Calculated properties

Formula, Space group, System, Method, Remark, Result
AlGaNa₂S₄, "I4̄2m, #121", -, HSE06+BSE, -, Eb (lowest direct exciton) 0.473 eV; refractive index n at 589 nm with electron-hole interaction 2.408
ordered Cs₀.₇₅Li₀.₂₅Br, "Pm3̄m, #221", -, r2SCAN, doubtful: it includes the strain energy of another functional's geometry, enthalpy of formation -1.88 eV atom⁻¹
AgInMnZn, "P4mm, #99", -0.75% [110] uniaxial strain, PBEsol, doubtful: it relaxed to a cell whose proportions differ from the given one's by over 8%, density of states within about 0.2 eV of the Fermi energy 0.526 states/eV per atom; average Fermi velocity 4.028 10⁵ m/s; spin polarisation in the vicinity of the Fermi level -12.69 %; maximum atom-resolved spin moment 2.952 μ_B; E(ε) − E(0) 0.244 meV atom⁻¹; uniaxial tensile stress (negative in compression) -0.558 GPa
Ga₂Ni₄ScZr, "P6̄m2, #187", -, MACE-MPA-0 (machine-learned potential), -, incompressibility 133 GPa
ScAlF6, Fm-3m, -, PBEsol, doubtful, hole effective mass (harmonic mean over directions) 2.954 mₑ
CsSeTeY, "R3m, #160", -, r2SCAN, -, static dielectric constant 11.8
SiC (silicon carbide), "I2₁2₁2₁, #24", at 5 gigapascals, r2SCAN, -, distance from carbon to the furthest atom in its first coordination sphere 1.616 Å; volumetric change -2.507 %
Au₂LaPt₃, "Cmmm, #65", -, LDA, -, density of states within about 0.2 eV of the Fermi energy 0.544 states/eV per atom
Mg2InSc3Cu6, Immm, -, HSE12s, -, density of states within about 0.4 eV of the Fermi energy 0.479 states/eV per atom; excess enthalpy over a mechanical mixture of Fm3̄m MgScCu₂ and Fm3̄m InScCu₂ 4.273 meV atom⁻¹
Cr₂NTa, "Cmmm, #65", -, r²SCAN+rVV10, -, density of states within about 0.2 eV of the Fermi energy 0.666 states/eV per atom; average Fermi velocity 3.331 10⁵ m/s
Au₂GeS₄Si, "Fmm2, #42", -, SOGGA, -, hole effective mass (harmonic mean over directions) 0.485 mₑ
HfMgN₄Sc₂, "P2/m, #10", +1% [100] uniaxial strain, PET-OMAD-S (machine-learned potential), -, average volume per atom 11.1 Å³/atom